First-principles data

| compound | space group | functional | result | experimental value |
|---|---|---|---|---|
| Pt$_{3}$Cu$_{2}$ intermetallic | R-3m | r²SCAN | cell length a 2.716 Å; unit-cell parameter c 32.78 Å; crystal density 16.94 g/cm3; average nearest-neighbor distance ⟨d$_{NN}$⟩ 2.633 Å; minimum first-shell distance around Cu 2.630 Å; d$_{max}$ from Cu to its first coordination shell 2.716 Å | - |
| silver bismuth tungstate | I-4 | r²SCAN | cell length a 5.311 Å; unit-cell parameter c 11.47 Å; crystal density 8.342 g/cm3; average nearest-neighbor distance ⟨d$_{NN}$⟩ 1.906 Å | - |
| HgCd$_{2}$SSe$_{2}$ | Cm | r²SCAN | cell length a 7.426 Å; lattice parameter b 4.291 Å; unit-cell parameter c 10.50 Å; crystal density 6.109 g/cm3; average nearest-neighbor distance ⟨d$_{NN}$⟩ 2.606 Å; mean S–neighbor distance (4 nearest neighbors) 2.578 Å | - |
| Sc$_{2}$ZnIn intermetallic | P4/mmm | r²SCAN | cell length a 3.418 Å; unit-cell parameter c 6.959 Å; crystal density 5.517 g/cm3; average nearest-neighbor distance ⟨d$_{NN}$⟩ 2.937 Å; mean Sc–neighbor distance (13 nearest neighbors) 3.131 Å | - |
| In$_{4}$Al$_{2}$AsPSb$_{4}$ | C2 | HSE | cell length a 6.221 Å; lattice parameter b 18.70 Å; unit-cell parameter c 6.221 Å; crystal density 5.077 g/cm3; average nearest-neighbor distance ⟨d$_{NN}$⟩ 2.639 Å; conventional unit-cell parameter β 90.50 deg | - |
| rocksalt lead selenide | - | HSE | cell length a 6.171 Å; crystal density 8.087 g/cm3; average nearest-neighbor distance ⟨d$_{NN}$⟩ 3.086 Å; minimum first-shell distance around Se 3.086 Å; d$_{max}$ from Se to its first coordination shell 3.086 Å | a = 6.127 Å (NaCl type, 300 K), density = 8.26 g/cm³ (rock salt) |
| Sr$_{2}$Sc$_{2}$O$_{5}$ (strontium scandium oxide) | C2/m | HSE | cell length a 11.53 Å; lattice parameter b 4.126 Å; unit-cell parameter c 6.097 Å; crystal density 4.299 g/cm3; average nearest-neighbor distance ⟨d$_{NN}$⟩ 2.109 Å; conventional unit-cell parameter β 113.2 deg | - |
| Ba$_{3}$SrO$_{4}$ (barium strontium oxide) | Cmmm | HSE | cell length a 7.702 Å; lattice parameter b 10.88 Å; unit-cell parameter c 3.846 Å; crystal density 5.807 g/cm3; average nearest-neighbor distance ⟨d$_{NN}$⟩ 2.693 Å; mean Ba–neighbor distance (6 nearest neighbors) 2.739 Å | - |